* gaseous Mo(OAc)3, name: tris(acetato)molybdenum: ωB97M-V without VV10//ωB97X-D3(BJ) (remark: not checked against measurements) static isotropic electronic polarizability α$_{iso}$ 18.5 Å3
* alpha-quartz silica, B$_\text{Si}$–Ge$_\text{Si}$ complex, charge 0, spin 1/2, about C1 symmetry, nucleus: Si with 4 O at 1.61 to 1.62 Å, 3.65 Å from the atom with the most spin: DD-PBE0 on HSE06 geometries N↑ − N↓ in the atom's Voronoi cell 0.000 electrons
* abstraction reaction AlH(CH$_{3}$)$_{2}$ + Cl → Al(CH$_{3}$)$_{2}$ + HCl in the gas phase: PBE0-D3(BJ)//ωB97X-D3(BJ) ΔH$_{rxn}$ at 298 K -86.6 kJ mol⁻¹
* clean ($\bar{1}$11)-oriented monoclinic HfO$_{2}$ surface, F atom (in C4F5; bonded to C; F-C 1.38 Å; one of 2 alike) of reacted hexafluorobutadiene (split into C4F5 (on Hf and O) and F (on Hf)), coverage 0.76 per nm²: r2SCAN ΔSCF on r2SCAN+rVV10 geometries (remark: not checked against measurements; other products may be lower) F 1s core-electron binding energy shift (ΔCEBE) from F attached to C by a bond of 1.31 Å in gaseous C$_{4}$F$_{6}$ -2.72 eV, initial-state part of the F 1s shift (relative to F bonded to C in gaseous C4F6, 1.31 Å from its heavy neighbour) -1.36 eV, final-state (screening) part of the F 1s shift (relative to F bonded to C in gaseous C4F6, 1.31 Å from its heavy neighbour) -1.36 eV
* reaction SnHF(g) → SnH(g) + F(g): PBE0-D3(BJ)//ωB97X-D3(BJ) (remark: not checked against measurements) bond dissociation energy (BDE) at 0 K 4.80 eV
* a-InGaZnO$_{4}$ model prepared by cooling at 3 K/ps, In atom (neighbours O at 2.08, 2.14, 2.21 and 2.29 Å; nearest metal Zn at 2.81 Å; 1.78 Å from the defect) with the most spin in its sphere at an O vacancy (charge +1; the missing O was bonded to 1 In, 1 Ga and 1 Zn; nearest metals In at 1.8 Å, Ga at 2.2 Å, Zn at 2.2 Å, Zn at 2.8 Å and Ga at 3.0 Å): LAK on r2SCAN geometries (remark: not checked against measurements; a learned potential made the glass; it may ionize in a larger cell; the isotropic part lacks core polarization; this form is never the stable one in HSE06) A$_{iso}$(¹¹⁵In) 2990 MHz, weakest principal hyperfine coupling to the indium-115 nucleus 2936 MHz, middle eigenvalue of the In-115 hyperfine matrix (ordered by magnitude) 2940 MHz, principal value of A(¹¹⁵In) with the largest magnitude 3095 MHz
* wurtzite Ga0.75Sc0.25N with B on 4.17% of the cation sites, stress-free, one quasi-random Ga34Sc12B2N48 cell, single domain: r2SCAN+rVV10 (remark: this method missed its lab check) piezoelectric charge constant d33 8.6 pm/V, piezoelectric charge constant d31 -3.5 pm/V, piezoelectric charge constant d15 -2.8 pm/V, d$_{33}$,f of a substrate-clamped film along the c axis 5.44 pm/V
* indium nitride (InN) in P6$_{3}$mc, deformation-type intrinsic stacking fault (I2) on (0001): HSE06 on r2SCAN geometries (remark: the same calculation in r2SCAN missed its lab check) fault energy per unit area 101 mJ/m²
* SiCl$_{2}$(ads) on clean W(110), coverage 0.88 per nm², intact: rev-vdW-DF2 (remark: the same calculation in r2SCAN+rVV10 missed its lab check; at best metastable, as a reacted form is lower in r2SCAN+rVV10) adsorption energy E$_{ads}$ (negative = exothermic) -3.08 eV
* surface reaction MoO$_{2}$I$_{2}$(ads) + Si(CH$_{3}$)$_{3}$(ads) → MoO$_{2}$I(ads) + SiI(CH$_{3}$)$_{3}$(ads) on Mo(110): harmonic transition-state theory on r2SCAN+rVV10//rev-vdW-DF2 (remark: the same calculation in rev-vdW-DF2 missed its lab check on barriers) lg(k$_{f}$/s⁻¹) at 200 °C, site-normalised, unit coverages -14.2, lg(k$_{f}$/s⁻¹) at 300 °C, site-normalised, unit coverages -9.2, lg(k$_{f}$/s⁻¹) at 400 °C, site-normalised, unit coverages -5.6
* ZrO$_{2}$ (polar orthorhombic, Pca2_1) with Ge on 6.25% of cation sites, dopants filling adjacent cation planes in turn, the planes perpendicular to the orthorhombic c axis of the polar phase, stress-free, Zr30Ge2O64 cell, single domain, axis 1 the long one and 3 along the polarization as counted from fluorite: r2SCAN (remark: not checked against measurements) piezoelectric tensor component e$_{33}$ -1.60 C/m2, piezoelectric tensor component e$_{31}$ -2.13 C/m2, piezoelectric tensor component e$_{32}$ -2.60 C/m2, piezoelectric tensor component e$_{15}$ -0.61 C/m2, piezoelectric tensor component e$_{24}$ 0.88 C/m2
* Ru(0001)-p(2×2)-O (θ = 1/4, hcp sites), Cl atom (bonded to 3 Ru of the surface) of the adsorbed product of the step TiCl4 → TiCl3* + Cl*, coverage 0.99 per nm²: r2SCAN on r2SCAN+rVV10 geometries (remark: the product may have lower forms) Bader atomic charge q(Cl) in the electronic ground state -0.40 e, net Bader charge of the core-ionized chlorine atom, core-hole charge included 0.01 e, core-hole-induced increase in the adsorbate's Bader electron count (overestimates CT) 0.64